When RbMgCuSe2 (Cmme) is calculated with r2SCAN meta-GGA, the calculated smallest direct gap is 2.508 eV. When cubic MgHfIrZn (F4̄3m, cubic) is calculated with SevenNet-0 (machine-learned potential), the softest optical mode frequency at q = 0 (negative if unstable) is 41.97 cm⁻¹.